Computed values

According to r2SCAN ΔSCF on r2SCAN+rVV10 geometries, a surface O atom (bonded to H and 2 Zn; accepting an H bond from O; 0.1 Å above the adsorbate-free surface's top heavy atom) beside the adsorbed product of the step O-H* + Ta(NMe2)5 → O-Ta(NMe2)4* + HNMe2 on hydroxylated wurtzite ZnO(0001), with 5.6 bridging OH per nm² (coverage 0.92 per nm²) (remark: its lab check passed, but had no case like this; the slab has an unscreened polarization field; the product may have lower forms) has a core-hole screening contribution to the O 1s BE shift relative to the substrate signal of 0.93 eV.